DFT results

Formula, Space group, Case, Method, Remark, Loss of lattice thermal conductivity (LTC) at 300 K [%], Additional thermal resistivity at 300 K [m K/kW]
ZnInGaO4, "R3m, No. 160", "substitutional Ba impurity at the In site (Ba_In), ordered model, charge -1, no free-carrier scattering, 1e20 defects/cm³, averaged over directions", HSE06 (partly with r²SCAN force constants) + T-matrix and Boltzmann transport, "the same calculation in r2SCAN missed its lab check on dopants that give free carriers; the defect's scattering is probably a little low; the real, disordered material conducts heat much less well; probably a little high, from the phonon mesh", 20, 9.9
zinc blende BN, -, "substitutional Co impurity at the B site (Co_B), neutral, 2 unpaired electrons, 1e20 defects/cm³", r²SCAN + T-matrix and Boltzmann transport, "this method missed its lab check; leaves out scattering by the defect's spin or reorientation; rough, as its electronic state depends on the k-points; the force constants are rough", 65, 2.3
w-AlN, -, "Ru at an interstitial site (Ru_i), charge +2, no free-carrier scattering, 1e20 defects/cm³, averaged over directions", r²SCAN + T-matrix and Boltzmann transport, this method missed its lab check on dopants that give free carriers; the defect's scattering is probably a little low, 66, 5.7
C, Fd-3m, "interstitial Mg, charge -2, no free-carrier scattering, 1e20 defects/cm³", HSE06 (partly with r²SCAN force constants) + T-matrix and Boltzmann transport, "the same calculation in r2SCAN missed its lab check on dopants that give free carriers; from a small supercell, whose images affect the defect strongly", 81, 1.6
cubic AlSb, -, "H at an interstitial site (H_i), charge +1, no free-carrier scattering, 1e20 defects/cm³", r²SCAN + T-matrix and Boltzmann transport, "this method missed its lab check on dopants that give free carriers; the defect's scattering is probably a little low; rough, as an atom is too loosely held to be harmonic", 39, 10
α-Al2O3, R-3c, "H on O's site, charge -2, 1 unpaired electron, H relaxed off the site, like an interstitial beside a vacancy, no free-carrier scattering, 1e20 defects/cm³, averaged over directions", HSE06 (partly with r²SCAN force constants) + T-matrix and Boltzmann transport, the same calculation in r2SCAN missed its lab check on dopants that give free carriers; the defect's scattering is probably a little low; leaves out scattering by the defect's spin or reorientation, 34, 14
4H-SiC, P63mc, "K on Si's site, 4H polytype, quasi-cubic (k) Si site, charge +1, 2 unpaired electrons, no free-carrier scattering, 1e20 defects/cm³, averaged over directions", r²SCAN + T-matrix and Boltzmann transport, this method missed its lab check on dopants that give free carriers; the defect's scattering is probably a little low; leaves out scattering by the defect's spin or reorientation, 62, 3.8